DFT results

Within r2SCAN, an atomically thin sheet of elemental phosphorus (P) is found to have an E$_{vac}$ − E$_{VBM}$ of 5.1 eV.
An atomically thin sheet of MnCdCl$_{4}$ (in-plane ε$_{xx}$ = ε$_{yy}$ = +3.6%) was studied in PBEsol+U, where its E$_{vac}$ − E$_{VBM}$ equals 7.5 eV.
A freestanding sheet of ordered InTe0.25Se0.25S0.5 was studied in PBE (remark: doubtful), where its E$_{vac}$ − E$_{VBM}$ equals 5.7 eV.
Within PBE, a sheet of NiCl2 is found to have an E$_{vac}$ − E$_{VBM}$ of 6.7 eV.